{"formula": "amorphous InGaZnO4", "case": "O atom (bonded to 2 In, 1 Ga and 1 Zn; to 1 In, 1 Ga and 1 Zn without the defect; 2.84 Å from the defect) at interstitial H (charge -1; as H on metal; nearest metals Ga at 1.6 Å, Zn at 2.9 Å, Ga at 3.2 Å, In at 3.2 Å and Ga at 3.3 Å)", "xc": "r2SCAN meta-GGA", "remark": "such values missed their lab check; a learned potential made the glass; usually not the lowest form at this charge", "nuclear quadrupole coupling constant C_Q of ¹⁷O [MHz]": 4.58, "EFG asymmetry parameter η": 0.88}